Computed values

According to r²SCAN+rVV10, SnIn$_2$Cd (space group P4/mmm, no. 123) has a maximum directional plasma frequency ω$_p$,max of 9.38 eV. At the r²SCAN+D4 level, SbTe$_2$ (space group P$\bar{3}$m1, no. 164) shows a maximum directional plasma frequency ω$_p$,max of 4.57 eV, a bulk resistivity times mean free path, ρ$_{0λ}$ of 16.0 10⁻¹⁶ Ω m², a resistivity–mean free path product along the most favorable axis of 15.1 10⁻¹⁶ Ω m² and a resistivity times electron mean free path along the axis where the product is largest of 16.5 10⁻¹⁶ Ω m². According to r²SCAN+D4, ScTe$_2$ (space group P$\bar{3}$m1, no. 164) has a maximum directional plasma frequency ω$_p$,max of 4.30 eV, a bulk resistivity times mean free path, ρ$_{0λ}$ of 18.2 10⁻¹⁶ Ω m², a resistivity–mean free path product along the most favorable axis of 16.0 10⁻¹⁶ Ω m² and a resistivity times electron mean free path along the axis where the product is largest of 25.1 10⁻¹⁶ Ω m².